Simulation summary

- Mg3Pd2In (P4/mmm), (110) surface, 8.7 Å film: MACE-MPA-0 (machine-learned potential) γ_surf 0.9 J/m^2
- Ir3U(111) slab (Pm-3m), slab thickness = 6.9 Å: r²SCAN+SOC (remark: doubtful: it includes the strain energy of another functional's geometry) γ_surf 2.3 J/m^2